Q: What does r2SCAN meta-GGA give for EuKFr₂F₆ in Fm3̄m, cubic?
A: The calculated lowest direct bandgap is 1.00 eV and the calculated energy gap including spin-orbit interaction is 0.86 eV.